First-principles data

When rhombohedral AgCaSeCl (R-3m, #166) (+1.5% (0001) biaxial strain) is calculated with revPBE0, the calculated direct band gap is 3.369 eV. We ran DFT-r2SCAN on orthorhombic ZnAg2SiS2Se2 (Fmm2, #42) (remark: without LO-TO splitting) and found that its maximum zone-center phonon frequency (no LO-TO splitting) is 468 cm⁻¹. We ran MGGAC on W3RuN4 (P3m1) and found that its density of states N(E) averaged over approximately EF ± 0.2 eV is 0.582 states/eV per atom. We ran DFT-PBEsol on rhombohedral Ti2Se3 (R-3c, #167) (+1% biaxial strain in (0001), no Poisson relaxation) (remark: without LO-TO splitting) and found that its maximum zone-center phonon frequency (no LO-TO splitting) is 304 cm⁻¹. When rhombohedral PtCuF6 (R-3, #148) (+2% strain applied along the [0001] axis) is calculated with DFT-HSE06, the maximum local spin moment is 0.873 μB. When MoSi (Pm-3m) is calculated with HSEsol, the calculated band gap is 0.0 eV. When triclinic ScIn2YO6 (P1, #1) is calculated with DFT-PBEsol (remark: doubtful), the reciprocal of the direction-averaged inverse hole effective mass is 3.261 m0. We ran DFT-PBEsol on PbSn5S6 (C2/m) and found that its lowest optical-branch frequency at the BZ center (negative for an imaginary mode) is -59.14 cm⁻¹. When orthorhombic Ga2IrSc (Cmcm, #63) (-1.5% strain applied along the [010] axis) is calculated with DFT-r2SCAN, the calculated band gap is 0.0 eV. When trigonal Zn3HgMg2Te6 (P3m1, #156) is calculated with DFT-HSE06, the calculated direct band gap is 1.413 eV. We ran PET-OMat-S (machine-learned potential) on Cu2ZnSiS4 (Pc) and found that its lowest optical-branch frequency at the BZ center (negative for an imaginary mode) is 65.11 cm⁻¹. When triclinic ordered BaAs2.25P0.75 (P1, #1) is calculated with DFT-r2SCAN, the me* is 0.66 m0. We ran revTPSS on B3N2P (C222) and found that its mean atomic volume is 8 Å3/atom. When Y2ZnPt3 (R-3m) (on the lattice of Y2ZnNi3) is calculated with DFT-PBEsol, the mean nearest-neighbor separation is 2.651 Å and the mean distance between the platinum site and the 6 closest atoms is 2.560 Å. We ran DFT-PBEsol on tetragonal Au4Ni (I4/m, #87) and found that its mean atomic volume is 16 Å3/atom. We ran PET-MAD-S 1.6+D3(BJ) (machine-learned potential) on Rb2PdF3Br (Amm2) (remark: doubtful: it relaxed to a cell whose proportions differ from the given one's by over 8%) and found that its mean atomic volume is 22 Å3/atom. We ran PBEsol+SOC on monoclinic GaFe5 (C2/m, #12) and found that its net spin moment is 1.9 μB per atom. We ran PBEsol+DMFT on hexagonal VRbI3 (P63/mmc, #194) (remark: not the ground state) and found that its largest long-lived d-shell local moment in the paramagnetic state is 3.003 μB and its largest instantaneous d-shell magnetic moment is 3.091 μB. We ran DFT-PBEsol on tetragonal ScLiFr2Br2Cl4 (I4/mmm, #139) (remark: without LO-TO splitting) and found that its maximum zone-center phonon frequency (no LO-TO splitting) is 293 cm⁻¹. We ran DFT-HSE06 on Al2Ga2P3As (P3m1) and found that its calculated density is 3.561 g/cm³, its mean nearest-neighbor separation is 2.383 Å, its lattice parameter a is 3.894 Å, its lattice parameter c is 12.82 Å and its mean distance between the gallium site and the 4 closest atoms is 2.381 Å. We ran DFT-r2SCAN on tetragonal Bi2InBaLi (I-4m2, #119) and found that its mean atomic volume is 32 Å3/atom. We ran DFT-PBEsol on orthorhombic calcium metagermanate perovskite and found that its calculated direct band gap is 2.460 eV. When triclinic ordered BaGaTa0.5Nb0.5O5 (P-1, #2) (-1.2% (001) biaxial strain) is calculated with PET-OMAD-S (machine-learned potential), the mean atomic volume is 14 Å3/atom. When Zn6Te5S (Cm) is calculated with vdW-DF-cx, the calculated band gap is 0.8 eV.